First-principles data

When BaSeSO6 (space group R3) (+1.6% biaxial strain in the (0001) plane) is calculated with rVV10, the strain energy per atom is 1.271 meV atom⁻¹ and the avg. in-plane stress (+ = tension) is 0.556 GPa. We ran MACE-MPA-0 (machine-learned potential) on LN-type ZnTiO3 ((0001)-plane biaxial strain: +3%, cell clamped out of plane) and found that its strain energy per atom is 25.21 meV atom⁻¹ and its avg. in-plane stress (+ = tension) is 11.81 GPa. We ran r2SCAN+rVV10 on WMo2Se2Te4 (space group P-6m2) (-1.5% equibiaxial strain in (0001)) and found that its strain energy per atom is 6.297 meV atom⁻¹ and its avg. in-plane stress (+ = tension) is -2.791 GPa. We ran GGA-PBEsol on Ba2Sb (space group I4/mmm) ([110] axis strained uniaxially by -1%) and found that its strain energy per atom is 0.531 meV atom⁻¹ and its uniaxial stress σ (positive in tension) is -0.422 GPa. When Sr3PdAs4 (space group Immm) ((001)-plane biaxial strain: +2.4%, cell clamped out of plane) is calculated with HSE12s, the strain energy per atom is 11.67 meV atom⁻¹ and the avg. in-plane stress (+ = tension) is 2.721 GPa. When In2GaAlAs3P (space group Cm) (+2% biaxial strain in the (001) plane, other dimensions held) is calculated with r2SCAN+SOC, the strain energy per atom is 9.490 meV atom⁻¹ and the avg. in-plane stress (+ = tension) is 2.932 GPa. We ran SevenNet-l3i5 (machine-learned potential) on BeS (space group P4_2/mnm) ([001] axis strained uniaxially by +1%) and found that its strain energy per atom is 0.704 meV atom⁻¹ and its uniaxial stress σ (positive in tension) is 1.489 GPa. When pyrite-type MgO2 (-1% equibiaxial strain in (001)) is calculated with PBEsol+D3(BJ), the strain energy per atom is 1.782 meV atom⁻¹ and the avg. in-plane stress (+ = tension) is -3.134 GPa. We ran r2SCAN meta-GGA on Zn5S2Se3 (space group Imm2) ([010] axis strained uniaxially by -2.4%) and found that its strain energy per atom is 3.530 meV atom⁻¹ and its uniaxial stress σ (positive in tension) is -2.217 GPa. We ran SevenNet-l3i5 (machine-learned potential) on ZrNiCuSi2 (space group I-4m2) ([100] axis strained uniaxially by +1.2%) and found that its strain energy per atom is 0.738 meV atom⁻¹ and its uniaxial stress σ (positive in tension) is 1.424 GPa. We ran GGA-PBEsol on CaZnP (space group C2/m) (+3% [010] uniaxial strain, lateral dimensions fixed) and found that its strain energy per atom is 5.934 meV atom⁻¹ and its uniaxial stress σ (positive in tension) is 2.969 GPa. We ran GFN1-xTB (tight binding) on RuO2 (space group P42/mnm) (+3% biaxial strain in the (110) plane) and found that its strain energy per atom is 18.55 meV atom⁻¹ and its avg. in-plane stress (+ = tension) is 8.830 GPa. We ran GGA-PBEsol on TeO3 (space group R-3c) (-1% biaxial strain in the (0001) plane) and found that its strain energy per atom is 1.256 meV atom⁻¹ and its avg. in-plane stress (+ = tension) is -1.363 GPa. We ran GFN1-xTB (tight binding) on InGa3N3As (space group Cm) (+3% biaxial strain in the (010) plane, other dimensions held) and found that its strain energy per atom is 15.84 meV atom⁻¹ and its avg. in-plane stress (+ = tension) is 4.960 GPa. We ran r2SCAN meta-GGA on Te (space group P3121) (+1.5% shear strain between [0001] and [1-100]) and found that its strain energy per atom is 0.606 meV atom⁻¹ and its shearing stress is 0.350 GPa. We ran r2SCAN meta-GGA on Na2ThAs2 (space group P-3m1) (+2.4% equibiaxial strain in (11-20)) and found that its strain energy per atom is 8.304 meV atom⁻¹ and its avg. in-plane stress (+ = tension) is 2.001 GPa. We ran SOGGA11 on InAl2B2N5 (space group Imm2) ([001] axis strained uniaxially by +3%) and found that its strain energy per atom is 8.733 meV atom⁻¹ and its uniaxial stress σ (positive in tension) is 10.60 GPa. When InGa4P3As2 (space group R3m) ([11-20] axis strained uniaxially by +0.5%) is calculated with SevenNet-0+D3(BJ) (machine-learned potential), the strain energy per atom is 0.120 meV atom⁻¹ and the uniaxial stress σ (positive in tension) is 0.354 GPa. When TiPtSi (space group F-43m) ((110)-plane biaxial strain: +3%, cell clamped out of plane) is calculated with PET-MAD-S 1.6 (machine-learned potential), the strain energy per atom is 37.32 meV atom⁻¹ and the avg. in-plane stress (+ = tension) is 10.83 GPa. When Mg2BeS3 (space group Cc) (+3% shear strain between [010] and [001]) is calculated with PET-OMat-S+D3(BJ) (machine-learned potential), the strain energy per atom is 1.894 meV atom⁻¹ and the shearing stress is 1.052 GPa. We ran GGA-PBEsol on antiferrodistortive SrTiO3 ([100] axis strained uniaxially by +2%) and found that its strain energy per atom is 3.833 meV atom⁻¹ and its uniaxial stress σ (positive in tension) is 5.250 GPa. We ran GFN1-xTB (tight binding) on beta-GaN ((001)-plane biaxial strain: -2.4%, cell clamped out of plane) and found that its strain energy per atom is 10.80 meV atom⁻¹ and its avg. in-plane stress (+ = tension) is -5.889 GPa. We ran GFN1-xTB (tight binding) on GaAl3PAs3 (space group Amm2) ((001)-plane biaxial strain: +3%, cell clamped out of plane) and found that its strain energy per atom is 16.48 meV atom⁻¹ and its avg. in-plane stress (+ = tension) is 3.602 GPa. We ran r2SCAN meta-GGA on chalcopyrite CuBSe2 ([001] axis strained uniaxially by -1.5%) and found that its strain energy per atom is 1.042 meV atom⁻¹ and its uniaxial stress σ (positive in tension) is -1.282 GPa. We ran MACE-MPA-0 (machine-learned potential) on Zr4GeSi (space group I422) (-4.5% equibiaxial strain in (100)) and found that its strain energy per atom is 59.34 meV atom⁻¹ and its avg. in-plane stress (+ = tension) is -11.35 GPa. We ran GGA-PBEsol on PbSnSSe (space group P2/m) (-1.5% uniaxial strain along [100]) and found that its strain energy per atom is 1.093 meV atom⁻¹ and its uniaxial stress σ (positive in tension) is -0.888 GPa. When Cd2Hg2ZnS5 (space group R3m) (+1.5% biaxial strain in the (0001) plane, other dimensions held) is calculated with GGA-PBEsol, the strain energy per atom is 4.483 meV atom⁻¹ and the avg. in-plane stress (+ = tension) is 1.953 GPa. We ran WC on zinc-blende CdTe (space group F-43m) (-1% biaxial strain in the (111) plane) and found that its strain energy per atom is 1.738 meV atom⁻¹ and its avg. in-plane stress (+ = tension) is -0.751 GPa. When Mg3ZnO4 (space group Cmmm) (-2% equibiaxial strain in (001)) is calculated with GGA-PBEsol, the strain energy per atom is 9.230 meV atom⁻¹ and the avg. in-plane stress (+ = tension) is -7.803 GPa. We ran r2SCAN meta-GGA on Mg3MoP4 (space group Pmn2_1) ([100] axis strained uniaxially by +1%) and found that its strain energy per atom is 0.324 meV atom⁻¹ and its uniaxial stress σ (positive in tension) is 0.445 GPa. When CdInAlSe3Te (space group P1) (+2.4% uniaxial strain along [100]) is calculated with r2SCAN meta-GGA, the strain energy per atom is 1.491 meV atom⁻¹ and the uniaxial stress σ (positive in tension) is 0.701 GPa. We ran GGA-PBEsol on Al2Se5 (space group I4/m) (+1% biaxial strain in the (001) plane) and found that its strain energy per atom is 0.577 meV atom⁻¹ and its avg. in-plane stress (+ = tension) is 0.450 GPa.